Simulation summary

Compound & Space group & Method & Average volume per atom [Å3/atom] \\
\hline
CoNi$_{2}$RbO$_{6}$ & C2/m, no. 12 & r²SCAN+U & 14 \\